Calculations on the fluorine-tantalum pair (FO–TaHf) in hafnium zirconium oxide HfZrO$_{4}$ in Pc, #7 (polar orthorhombic phase, Hf and Zr in alternate (001) planes, charge -1, spin 1/2, on the O site with 2 Hf and 2 Zr at a mean 2.19 Å, about C1 symmetry, nucleus: Zr with 6 O at 1.99 to 2.29 Å and 1 F at 2.33 Å, 3.88 Å from the atom with the most spin) with r2SCAN on HSE06 geometries (remark: hardly checked against measurements for such a metal; this charge is never the stable one; the isotropic part lacks core polarization; in a test radical the isotropic part was over 25% off the all-electron value) yield a ⁹¹Zr anisotropic hyperfine coupling constant b (A∥ = a + 2b) of -0.81 MHz. With r2SCAN on HSE06 geometries, we obtain for Ti on Zr's site next to a vacancy of O in monoclinic ZrO2 in P21/c (charge -1, spin 1/2, on the O site with 3 Zr at a mean 2.09 Å, about C1 symmetry, nucleus: Zr with 6 O at 2.04 to 2.29 Å, 3.36 Å from the atom with the most spin) (remark: hardly checked against measurements for such a metal; the isotropic part lacks core polarization; in a test radical the isotropic part was over 25% off the all-electron value) a ⁹¹Zr anisotropic hyperfine coupling constant b (A∥ = a + 2b) of -2.39 MHz. With r2SCAN on HSE06 geometries, we obtain for the yttrium-zirconium pair (YAl–ZrAl) in α-Al$_{2}$O$_{3}$ (charge -1, spin 1, about C1 symmetry, nucleus: Zr with 6 O at 2.09 to 2.22 Å, part of the defect and with the most spin) (remark: hardly checked against measurements for such a metal; the orbital term is left out, and may be large; the isotropic part lacks core polarization; in a test radical the isotropic part was over 25% off the all-electron value) a ⁹¹Zr anisotropic hyperfine coupling constant b (A∥ = a + 2b) of -10.6 MHz. Calculations on Zr on La's site next to a vacancy of O in hexagonal La2O3 in P-3m1 (charge +2, spin 1/2, on the O site with 4 La at a mean 2.39 Å, about C3v symmetry, nucleus: Zr with 6 O at 2.14 to 2.18 Å, part of the defect, 4.04 Å from the atom with the most spin) with HSE06 (remark: hardly checked against measurements for such a metal; the isotropic part lacks core polarization) yield a ⁹¹Zr anisotropic hyperfine coupling constant b (A∥ = a + 2b) of -1.52 MHz. With PBEsol on HSE06 geometries, we obtain for the oxygen-zirconium pair (ON–ZrAl) in aluminum nitride AlN (charge +1, spin 1/2, about Cs symmetry, nucleus: Zr with 4 N at 2.04 to 2.69 Å and 1 O at 2.20 Å, part of the defect and with the most spin) (remark: hardly checked against measurements for such a metal; the orbital term is left out, and may be large; the isotropic part lacks core polarization) a ⁹¹Zr anisotropic hyperfine coupling constant b (A∥ = a + 2b) of 20.0 MHz. With r2SCAN on HSE06 geometries, we obtain for the niobium-zirconium pair (NbHf–ZrHf) in monoclinic HfO$_{2}$ in P2$_{1}$/c, #14 (charge -1, spin 1, about C1 symmetry, nucleus: Zr with 7 O at 1.99 to 2.28 Å, part of the defect, 3.92 Å from the atom with the most spin) (remark: hardly checked against measurements for such a metal; the isotropic part lacks core polarization; in a test radical the isotropic part was over 25% off the all-electron value) a ⁹¹Zr anisotropic hyperfine coupling constant b (A∥ = a + 2b) of 0.50 MHz. With r2SCAN on HSE06 geometries, we obtain for Li on Ga's site next to Zr on Ga's site in β-Ga2O3 in C2/m (charge 0, spin 1/2, on the Ga site with 4 O at a mean 1.84 Å and the Ga site with 6 O at a mean 2.00 Å, about C1 symmetry, nucleus: Zr with 6 O at 1.92 to 2.29 Å, part of the defect, 4.48 Å from the atom with the most spin) (remark: the isotropic part lacks core polarization; in a test radical the isotropic part was over 25% off the all-electron value) a ⁹¹Zr anisotropic hyperfine coupling constant b (A∥ = a + 2b) of -0.21 MHz. Calculations on the nitrogen-yttrium pair (NO–YZr) in zircon-type ZrSiO$_{4}$ (charge 0, spin 1, about Cs symmetry, nucleus: Zr with 7 O at 2.06 to 2.30 Å and 1 N at 2.26 Å, 2.26 Å from the atom with the most spin) with r2SCAN on HSE06 geometries (remark: the isotropic part lacks core polarization; in a test radical the isotropic part was over 25% off the all-electron value) yield a ⁹¹Zr anisotropic hyperfine coupling constant b (A∥ = a + 2b) of 0.58 MHz.